When the [Co(C$_{6}$H$_{4}$O$_{7}$)(H$_{2}$O)$_{3}$]⁻ anion in water (octahedral, singlet, ligand bound by 1 alcohol O and 2 carboxyl O; ligand, in any protonation state: citrate) is calculated with B3LYP-D4/C-PCM with no outer waters, the bond length from Co to the ligand's alcohol O is 1.813 Å, the shortest bond length from Co to the ligand's carboxyl O is 1.864 Å, the longest bond length from Co to the ligand's carboxyl O is 1.892 Å, the shortest bond length from Co to water is 1.970 Å and the longest bond length from Co to water is 2.002 Å.